At the r2SCAN + spin-orbit coupling level, Fr3MnO4 in Imm2 shows a MAE density of 0.015 MJ/m³ and a magnetic anisotropy ΔE of 0.018 meV per magnetic atom.
According to r2SCAN + spin-orbit coupling, Fe1 Ga2 Pd5 in Pbam, orthorhombic has a MAE density of 0.056 MJ/m³ and a magnetic anisotropy ΔE of 0.040 meV per magnetic atom.
According to r2SCAN + spin-orbit coupling, H5 K2 Mn1 in P4/mmm, tetragonal has a MAE density of 0.55 MJ/m³ and a magnetic anisotropy ΔE of 0.44 meV per magnetic atom.
At the r2SCAN + spin-orbit coupling level, Ca1 F6 Mn1 in C2/m, monoclinic shows a MAE density of 0.0012 MJ/m³ and a magnetic anisotropy ΔE of 0.0009 meV per magnetic atom.
At the r2SCAN + spin-orbit coupling level, Fe3 Nb2 Rh1 in P6₃/mmc, hexagonal shows a MAE density of -0.92 MJ/m³ and a magnetic anisotropy ΔE of -0.16 meV per magnetic atom.
At the r2SCAN + spin-orbit coupling level, Co1 O4 Pd1 Rb2 in Amm2, orthorhombic shows a MAE density of 0.20 MJ/m³ and a magnetic anisotropy ΔE of 0.20 meV per magnetic atom.
At the r2SCAN + spin-orbit coupling level, Pt7 Rh3 in C2/m, monoclinic shows a MAE density of 1.31 MJ/m³, a magnetic anisotropy ΔE of 0.41 meV per magnetic atom, a μ₀H_K of 7.6 T, a κ (magnetic hardness) of 2.96 and a BH_max limit of 37 kJ/m³.
According to r2SCAN + spin-orbit coupling, Fe1 Nb2 Pd1 in P4/mmm, tetragonal has a MAE density of -0.11 MJ/m³ and a magnetic anisotropy ΔE of -0.041 meV per magnetic atom.
According to r2SCAN + spin-orbit coupling, Co1 Cr3 Ni12 in P4/mmm, tetragonal has a MAE density of 0.13 MJ/m³ and a magnetic anisotropy ΔE of 0.016 meV per magnetic atom.
According to r2SCAN + spin-orbit coupling, Ni1 Rh1 Sn1 Ti1 in I-4m2, tetragonal has a MAE density of 0.26 MJ/m³, a magnetic anisotropy ΔE of 0.098 meV per magnetic atom, a μ₀H_K of 3.3 T, a κ (magnetic hardness) of 2.86 and a BH_max limit of 8 kJ/m³.
According to r2SCAN + spin-orbit coupling, Ir2 Ni2 Rh1 in C2/m, monoclinic has a MAE density of 0.13 MJ/m³ and a magnetic anisotropy ΔE of 0.018 meV per magnetic atom.
According to r2SCAN + spin-orbit coupling, Cr2NiPt6 in Fmmm has a MAE density of 0.29 MJ/m³ and a magnetic anisotropy ΔE of 0.077 meV per magnetic atom.
According to r2SCAN + spin-orbit coupling, Co1 Si1 Zr2 in Amm2, orthorhombic has a MAE density of 0.049 MJ/m³ and a magnetic anisotropy ΔE of 0.022 meV per magnetic atom.
At the r2SCAN + spin-orbit coupling level, Cr4 Mn1 V5 in P4/mmm, tetragonal shows a MAE density of -0.052 MJ/m³ and a magnetic anisotropy ΔE of -0.0041 meV per magnetic atom.
According to r2SCAN + spin-orbit coupling, Ba1 Ca2 Co1 La1 in P4/mmm, tetragonal has a MAE density of -0.13 MJ/m³ and a magnetic anisotropy ΔE of -0.15 meV per magnetic atom.
At the r2SCAN + spin-orbit coupling level, Cl8 Sn2 Tl1 V1 in P-1, triclinic shows a MAE density of 0.013 MJ/m³ and a magnetic anisotropy ΔE of 0.027 meV per magnetic atom.
At the r2SCAN + spin-orbit coupling level, Co1 Ir9 V2 in P4/mmm, tetragonal shows a MAE density of -2.16 MJ/m³ and a magnetic anisotropy ΔE of -2.2 meV per magnetic atom.
At the r2SCAN + spin-orbit coupling level, Co1 Cr1 Fe2 in P4/mmm, tetragonal shows a MAE density of 1.04 MJ/m³, a magnetic anisotropy ΔE of 0.076 meV per magnetic atom, a μ₀H_K of 3.7 T, a κ (magnetic hardness) of 1.61 and a BH_max limit of 100 kJ/m³.
At the r2SCAN + spin-orbit coupling level, Hf1 Te4 Ti2 in C2/m, monoclinic shows a MAE density of 0.19 MJ/m³ and a magnetic anisotropy ΔE of 0.10 meV per magnetic atom.
At the r2SCAN + spin-orbit coupling level, Sc2CoNi in P4/mmm shows a MAE density of -0.049 MJ/m³ and a magnetic anisotropy ΔE of -0.019 meV per magnetic atom.
At the r2SCAN + spin-orbit coupling level, K2 Mn1 O8 Ra1 V2 in P-3m1, trigonal shows a MAE density of -0.012 MJ/m³ and a magnetic anisotropy ΔE of -0.016 meV per magnetic atom.
At the r2SCAN + spin-orbit coupling level, orthorhombic bismuth iron oxide shows a MAE density of 0.31 MJ/m³ and a magnetic anisotropy ΔE of 0.11 meV per magnetic atom.
At the r2SCAN + spin-orbit coupling level, Mo5Cr in Cmmm shows a MAE density of 0.075 MJ/m³ and a magnetic anisotropy ΔE of 0.043 meV per magnetic atom.
At the r2SCAN + spin-orbit coupling level, Mg2Co5B4 in Fmmm shows a MAE density of 0.22 MJ/m³ and a magnetic anisotropy ΔE of 0.076 meV per magnetic atom.
According to r2SCAN + spin-orbit coupling, AgCrMo2O8 in P-3m1 has a MAE density of 0.11 MJ/m³ and a magnetic anisotropy ΔE of 0.12 meV per magnetic atom.
At the r2SCAN + spin-orbit coupling level, Ca2 Mn1 O6 Pt1 in C2/m, monoclinic shows a MAE density of 1.07 MJ/m³ and a magnetic anisotropy ΔE of 0.74 meV per magnetic atom.
At the r2SCAN + spin-orbit coupling level, B3 Cr2 in Cmcm, orthorhombic shows a MAE density of 0.023 MJ/m³ and a magnetic anisotropy ΔE of 0.0028 meV per magnetic atom.
According to r2SCAN + spin-orbit coupling, Ir1 Mn1 Rh2 in I4/mmm, tetragonal has a MAE density of -6.26 MJ/m³ and a magnetic anisotropy ΔE of -2.2 meV per magnetic atom.
At the r2SCAN + spin-orbit coupling level, Ti2CoPt in P4/mmm shows a MAE density of -0.51 MJ/m³ and a magnetic anisotropy ΔE of -0.18 meV per magnetic atom.
According to r2SCAN + spin-orbit coupling, Cr1 Fe4 Ti5 in P4/mmm, tetragonal has a MAE density of -0.029 MJ/m³ and a magnetic anisotropy ΔE of -0.023 meV per magnetic atom.
At the r2SCAN + spin-orbit coupling level, Cu3 Fe1 Zn4 in P4/mmm, tetragonal shows a MAE density of 0.063 MJ/m³ and a magnetic anisotropy ΔE of 0.039 meV per magnetic atom.
At the r2SCAN + spin-orbit coupling level, Ni1 Te4 Ti2 in C2/m, monoclinic shows a MAE density of 0.60 MJ/m³ and a magnetic anisotropy ΔE of 0.20 meV per magnetic atom.